First-principles data

compound  symmetry  system  method  remark  ionization energy [eV]
(1 0 0) SiSn surface  Pmna, #53  6.3-Å-thick slab passivated with hydrogen  HSEsol+SOC  doubtful: this k-mesh is coarse for a metal  5.02
double perovskite Ca2FeOsO6  P21/c  (010) surface, 5.5 Å film  DFT-PBEsol  doubtful  4.25
GeI₄Pb  C2/m, #12  atomically thin sheet, 3-layer stack  r²SCAN+rVV10  -  6.24
S₇Sn₄Te  P3m1, #156  atomically thin sheet, 1-layer slab  rVV10  doubtful  6.40
In₂S₃ (indium(III) sulfide)  -  As substituting for S (As(S)) (site 3 of 3) in a sheet, 1 of 12 replaced  DFT (LDA)  doubtful  6.00
(0 1 0) AgHgIS surface  P2₁2₁2₁, #19  3.8 Å thick film  TASK  -  5.77
TlInF3  C2/m  (110) surface, 12.5 Å film  DFT-HSE06  -  6.39
(0 1 0) CdCu₂GeS₃Se surface  Cm, #8  7.8 Å thick film  DFT (LDA)  -  5.69